Q: What does HSE06+D3 give for CuSi2P3 (space group Cc)?
A: The formation energy per atom is -0.26 eV per atom.

Q: What does r2SCAN+rVV10 give for NaPS3 (space group R3c)?
A: The formation energy per atom is -0.62 eV per atom.

Q: What does r2SCAN+rVV10 give for cubic Sr3Zn3As4 (space group I-43d)?
A: The formation energy per atom is -0.79 eV per atom.

Q: What does r2SCAN give for monoclinic LuCuTeSe (space group P2_1/m)?
A: The formation energy per atom is -1.16 eV per atom.